Simulation summary

1. wurtzite AlN with Fe replacing Al at the 180° domain wall on (21-30), IDB* with kinks 2.5 u.c. apart, migration step = shift of the existing kinks, q = 0, A_wall = 82 Å² per defect: r²SCAN+rVV10 (remark: not checked against measurements) barrier for the wall to step through the defect (easier direction) 0.944 eV, barrier for the wall to step through the defect (harder direction) 0.946 eV, highest overall climb for the wall to pass the defect (easier direction) 1.105 eV, highest overall climb for the wall to pass the defect (harder direction) 1.118 eV, barrier for the same area of wall without the defect 1.025 eV
2. wurtzite AlN with Ta replacing Al at the 180° domain wall on (10-10), zigzag inversion domain wall IDB*, defect charge +2, one defect in every 93 Å² of wall plane, wall held planar throughout its motion: PBEsol on r²SCAN+rVV10 geometries (remark: not checked against measurements; uncorrected for its images' field, which can attract the wall) barrier for the wall to step through the defect (easier direction) 2.396 eV, barrier for the wall to step through the defect (harder direction) 2.567 eV, highest overall climb for the wall to pass the defect (easier direction) 2.985 eV, highest overall climb for the wall to pass the defect (harder direction) 3.075 eV
3. Mg_Zn–V_O pair at the 180° domain wall lying in the (21-30) plane of wurtzite ZnO, IDB* model, kink interval 2½ cells, step mechanism: kink motion, charge: 0, sites: (0.333, 0.667, 0) and (0.333, 0.667, -0.5) in nonpolar parent cell coordinates, wall area per defect: 89 Å²: LDA on r²SCAN+rVV10 geometries (remark: not checked against measurements) barrier for the wall to step through the defect (easier direction) 0.160 eV, barrier for the wall to step through the defect (harder direction) 0.431 eV, highest overall climb for the wall to pass the defect (easier direction) 0.630 eV, highest overall climb for the wall to pass the defect (harder direction) 1.088 eV, barrier for the same area of wall without the defect 0.524 eV
4. Zr in place of Hf at the 180° domain wall on (010) in polar orthorhombic (Pca21) HfO2, with the tetragonal pattern kept and the polar layers in register, charge 0, defect at (0, 0, 0) of the non-polar parent's cell, one defect per 53 Å² of wall, wall moving with oxygen staying in its cation tetrahedron: r²SCAN on r²SCAN+rVV10 geometries (remark: not checked against measurements) barrier for the wall to step through the defect (easier direction) 0.230 eV, barrier for the wall to step through the defect (harder direction) 0.260 eV, highest overall climb for the wall to pass the defect (easier direction) 0.311 eV, highest overall climb for the wall to pass the defect (harder direction) 0.313 eV, barrier for the same area of wall without the defect 0.282 eV